Calculated properties

[PBE+D3(BJ)] WNbSe2Te2 in P3m1, #156, Br atom occupying a Te lattice site (site 1 of 4), on 1 of 12 sublattice sites: substitutional energy = 0.2 eV
[MACE-MPA-0 (machine-learned potential)] Al2BaP2 in P63/mmc, #194 (remark: without LO-TO splitting): highest phonon wavenumber at q = 0 (without LO–TO splitting) = 405 1/cm
[AM05] InSc2Y3N6, (010)-oriented slab, ~7 Å slab cut parallel to the {110} planes of the tetragonal parent structure: E_vac − E_VBM = 3.0 eV
[PBEsol+D3(BJ)] (010) ordered Sb2Se1.5Te1.5 surface in C2/m, #12, 4.1 Å slab (remark: doubtful: it includes the strain energy of another functional's geometry): specific surface energy = 0.5 J/m²
[r2SCAN+D3(BJ)] ZrSe3 in P21/m, sheet, 2 layers: E_vac − E_VBM = 5.6 eV
[DFT (LDA)] (010) CuLi2O2 surface in Immm, #71, 3.6 Å slab: largest local spin magnetic moment μ_spin = 0.533 μ_B, density of electronic states g(E) within roughly 0.2 eV on either side of the Fermi level = 0.134 states/eV per atom, spin polarisation in the vicinity of the Fermi level = -6.88 %
[DFT-PBE] (100) NbTiSr2O6 surface in I4/m, #87, 8.5 Å slab: density of electronic states g(E) within roughly 0.2 eV on either side of the Fermi level = 0.335 states/eV per atom
[r2SCAN0] Zn3STe2 in P3m1, #156: calculated bandgap = 2.3 eV
[DFT-PBEsol] FeCo in R-3m, #166: average band velocity magnitude at EF = 2.676 10⁵ m/s, largest local spin magnetic moment μ_spin = 2.235 μ_B; vs expt.: Fe0.5Co0.5 (B2, Pm-3m): ordered moment = 3 μB (for Fe, ordered alloy, approximate value, polarised neutron diffraction)
[DFT-HSE06] Ge4H, 2D form, H → Br in the outermost H layer: E_vac − E_CBM = 4.9 eV
[PBE+D3] (11-20) CdPbS2 surface in R-3m, #166, 6.0 Å slab: specific surface energy = 0.7 J/m²
[DFT-PBEsol] Sc3YAl2N6 in C2 (remark: doubtful: it includes the strain energy of another functional's geometry): enthalpy of formation = -1.7 eV atom⁻¹
[DFT (LDA)] (110) NbC surface in F-43m, #216, 6.8 Å slab: work function Φ = 4.2 eV; vs expt.: NbC (Fm-3m): work function = 4.02 eV (298 K)
[MACE-MPA-0 (machine-learned potential)] BaSrAl4Ga4 in C2/m: enthalpy of formation = -0.4 eV atom⁻¹
[DFT-PBEsol] (110) D03 Fe3Si surface, 5.9 Å slab: net magnetization = 1.5 Bohr magnetons per atom
[SevenNet-0 (machine-learned potential)] SnGeSi6O16 in C2/m, #12: atomic volume = 9 Å^3/atom
[DFT-PBEsol] (111) L12 Ag3Mg surface in Pm-3m, #221, 4.7 Å slab (remark: doubtful): density of electronic states g(E) within roughly 0.2 eV on either side of the Fermi level = 0.336 states/eV per atom
[r2SCAN+D4] (110) zinc-blende CdO surface, 9.1 Å slab (remark: doubtful: it includes the strain energy of another functional's geometry): specific surface energy = 1.0 J/m²; vs expt.: CdO (Fm-3m): mean surface energy = 0.5 J/m² (rough surface enthalpy from heat of dissolution of powder, heat of solution calorimetry)
[rev-vdW-DF2] (100) ordered TiSe0.5S0.5 surface in Imm2, #44, 9.9 Å slab: work function Φ = 3.9 eV
[DFT (LDA)] (010) RhCeAs surface in Pnma, #62, 6.5 Å slab: calculated bandgap = 0.1 eV
[DFT-PBE] Si6GeC5 in P31m, #157, neutral C-on-Si antisite (site 1 of 3), 36 atoms per supercell: average outward displacement of the defect's nearest neighbors = -0.228 Å, maximum displacement of a host atom from its unrelaxed position = 0.228 Å
[DFT-PBEsol] Na4Rb3KTe4 in P-43m, #215: crystal density = 3.043 g/cm^3, average nearest-neighbor distance = 3.394 Å, a = 7.883 Å, mean separation ⟨d⟩ between rubidium and its 4 closest neighbors = 3.434 Å, mean separation ⟨d⟩ between potassium and its 4 closest neighbors = 3.354 Å
[DFT-PBEsol] HfMoSi in Pnma, Al substituting for Si, 25% Al: a = 6.952 Å, b = 3.455 Å, unit cell dimension c = 8.214 Å, mean dopant–neighbour distance over the 9 closest atoms = 2.721 Å, change in cell volume per atom = 1.701 %
[DFT-PBE] NbSSe in R3m, #160, 2D form, 4L (remark: doubtful): work function Φ = 5.6 eV
[PET-MAD-S 1.6 (machine-learned potential)] KInTe2 in I4/mcm, (101) surface, 5.7 Å film: specific surface energy = 0.2 J/m²
[HSE06@PBE] In4Te2SeS in Pm, sheet, 2 layers: calculated minimum vertical band gap = 1.278 eV
[WC] Sn2GeSeTe2 in P3m1, (11-20) surface, 6.5 Å film: calculated bandgap = 0.6 eV
[RPBE] Al, (10-10)-oriented slab, thickness ≈ 7 Å, Ni substituted for the outermost Al: work function Φ = 4.1 eV
[DFT-PBEsol] TaNbW2C4 in P3m1, Sb substituting for Nb, 1 in 4: a = 3.094 Å, unit cell dimension c = 10.59 Å, mean dopant–neighbour distance over the 6 closest atoms = 2.308 Å, change in cell volume per atom = 1.541 %
[DFT (LDA)] CdMg2O3 in P-3m1, #164: a = 3.047 Å, unit cell dimension c = 7.621 Å, crystal density = 5.665 g/cm^3, average nearest-neighbor distance = 2.133 Å, shortest nearest-neighbor distance = 2.093 Å
[DFT-PBE] α-Bi2Se3, 2D form, 3L: E_vac − E_VBM = 5.5 eV
[MS2] (11-20) Cd2CaAs2 surface in P-3m1, #164, 4.5 Å slab: E_vac − E_CBM = 3.6 eV